Calculated properties

Calculations on one impact of a neutral 8 eV He atom on bare (100) face of W (incident along the normal, on a line that passes 0.19 Å from W 1.5 Å below the top and 0.21 Å from W 4.7 Å below the top, slab at 0 K, depths below the host's highest atom, negative above it) with r2SCAN molecular dynamics (remark: one trajectory, not a mean) yield a ΔE_pot(t = 87.5 fs) of 0.42 eV.
Calculations on one impact of a neutral 6.8 eV Xe atom on bare (111) face of Pt (incidence angle 45° from the surface normal, impact parameters 1.69 and 0.41 Å to two top-layer Pt atoms, slab at 0 K, depth measured from the topmost host atom, positive inward) with r2SCAN molecular dynamics (remark: one trajectory, not a mean) yield a ΔE_pot(t = 109.1 fs) of 2.13 eV, a ΔE_pot(t = 135.6 fs) of 1.45 eV, a ΔE_pot(t = 187.1 fs) of 1.27 eV, a ΔE_pot(t = 236.4 fs) of 1.25 eV, a ΔE_pot(t = 285.7 fs) of 1.02 eV and a ΔE_pot(t = 335.2 fs) of 0.85 eV.
With r2SCAN molecular dynamics, we obtain for one impact of a neutral 5 eV H atom on clean Si(100)-p(2×2) with buckled dimers (normal incidence, impact parameters 1.79 Å to top-layer Si and 0.84 Å to Si at depth 1.4 Å, slab at 0 K, depth measured from the topmost host atom, positive inward) (remark: the total energy wasn't well conserved; one trajectory, not a mean) a ΔE_pot(t = 104.1 fs) of 1.12 eV and a ΔE_pot(t = 146.2 fs) of 1.16 eV.
Calculations on one impact of a neutral 35 eV Ar atom on adsorbate-free monoclinic HfO2(-111) (incident along the normal, aimed at a point 0.1 Å from the middle of the widest gap between the top atoms, on a line that passes 0.30 Å from O 2.0 Å below the top and 1.78 Å from Hf 1.5 Å below the top, slab at 0 K, depths below the host's highest atom, negative above it) with r2SCAN molecular dynamics (remark: one trajectory, not a mean) yield a ΔE_pot(t = 1 fs) of -0.04 eV, a ΔE_pot(t = 6 fs) of 0.00 eV, a ΔE_pot(t = 11 fs) of 0.38 eV, a ΔE_pot(t = 16.1 fs) of 1.73 eV, a ΔE_pot(t = 21.3 fs) of 5.89 eV and a ΔE_pot(t = 27.4 fs) of 15.71 eV.